Simulation summary

compound & symmetry & theory & incompressibility [GPa] \\
\hline
cubic Ta$_{7}$Ru$_{16}$Al$_{9}$ & Fm$\bar{3}$m & r²SCAN & 254 \\
orthorhombic CaCeHfPN$_{5}$ & Fmmm & r²SCAN & 186 \\
orthorhombic MgScInSe$_{4}$ & Imma & r2SCAN+rVV10 & 63 \\
Ba24PaZr2TcO32 & P4/mmm & r²SCAN & 74 \\
orthorhombic Rb$_{2}$SrF$_{4}$ & Pbam & r2SCAN+rVV10 & 34 \\
ScCu14Al & Pmm2 & r²SCAN & 145 \\
P20S3 & Pc & r2SCAN+rVV10 & 30 \\
tetragonal Nb$_{4}$CoGa & P4/mcc & r²SCAN & 187 \\
monoclinic CsBa$_{3}$I$_{6}$ & P2$_{1}$/m & r2SCAN+rVV10 & 16 \\
cubic La$_{6}$Sn$_{2}$C & Fm$\bar{3}$m & r²SCAN & 43 \\
tetragonal CaLa$_{2}$O$_{2}$ & I4/mmm & r²SCAN & 28 \\
orthorhombic Sr$_{2}$Ca$_{3}$C$_{3}$P$_{2}$ & Pnma & r²SCAN & 55 \\